Simulation summary

Formula & Symmetry & System & Method & Remark & Segregation energy per Sb atom from the bulk to the relaxed fracture surface (negative for an embrittler) [eV] & Relative change in relaxed cleavage energy compared with the pristine crystal [%] \\
\hline
Rh & Fm3̄m, cubic & decohesion at a (111) layer of antimony atoms substituting for rhodium, 4.0 Sb per nm² or 1 per 4 primitive cells of the plane, neutral cell, cut between atomic planes 2.19 Å apart & r²SCAN+rVV10 on r²SCAN geometries & the same calculation in r2SCAN missed its lab check & -1.58 & -19.0 \\